Computed values

| Crystal | Space group | Case | Theory | Result |
|---|---|---|---|---|
| BaIr2Zn3 | Cmcm | - | DFT-r2SCAN | zz component of the Ir electric-field-gradient tensor in its principal axis system -37.7 ×10²¹ V/m²; EFG asymmetry (Ir) 0.33 |
| Zr2IrAl3 | R-3m | - | DFT-r2SCAN | modulus of the iridium nuclear quadrupole coupling e²Qq/h 272 MHz; highest Ir NQR frequency 136 MHz |
| YTiIr2Al | I-4m2 | 193Ir Mössbauer parameters | DFT-r2SCAN | ΔEQ(Ir) -5.00 mm/s; zz component of the Ir electric-field-gradient tensor in its principal axis system -30.5 ×10²¹ V/m²; EFG asymmetry (Ir) 0.63 |
| Mn6RuIr | P4/m | 193Ir Mössbauer parameters | DFT-r2SCAN | ΔEQ(Ir) 0.16 mm/s; zz component of the Ir electric-field-gradient tensor in its principal axis system 1.06 ×10²¹ V/m²; EFG asymmetry (Ir) 0.00 |